Computed values

Task: estimate the HSE result for the (010) surface of Mg2Y3Au3In [Amm2] (19.5 Å film).
Answer: work function 3.50 eV

Task: estimate the r2SCAN+SOC result for the (100) surface of Ag₇Cu₂ intermetallic [No. 2] (9.3 Å slab).
Answer: work function 4.11 eV